compound & symmetry & method & remark & K_0 [GPa] \\
\hline
KVHFI2 & Pmmm & SevenNet-0 (machine-learned potential) & - & 35 \\
KAg2PCl6 & R3 & SevenNet-0+D3(BJ) (machine-learned potential) & doubtful: it relaxed to a cell whose proportions differ from the given one's by over 8% & 9 \\
CdMgPbSnTe₄ & P2/m, No. 10 & MACE-MPA-0 (machine-learned potential) & - & 42 \\
CuPt₅ & P6̄2m, No. 189 & SevenNet-l3i5 (machine-learned potential) & - & 206 \\
Co₃PtV₂ & C2, No. 5 & PET-OMat-S (machine-learned potential) & - & 198 \\
Bi₂CdSr₂ & Cmc2₁, No. 36 & r²SCAN & - & 30 \\
Ir₃Ta & Pmmn, No. 59 & GGA-PBEsol & - & 350 \\
KNbSe2 & P63/mmc & MACE-MPA-0 (machine-learned potential) & - & 69 \\